{"formula": "LiZn2AlSe4", "sg": "I-42m, no. 121", "xc": "vdW-DF2", "lowest zone-centre optic mode frequency (negative when imaginary) [cm-1]": 74.42}
{"formula": "RbKZnSn", "sg": "P21/m", "case": "+2.4% biaxial strain in the (001) plane", "xc": "CHGNet 0.3.0+D3(BJ) (machine-learned potential)", "remark": "doubtful: it relaxed to a cell whose proportions differ from the given one's by over 8%", "lowest zone-centre optic mode frequency (negative when imaginary) [cm-1]": -76.93}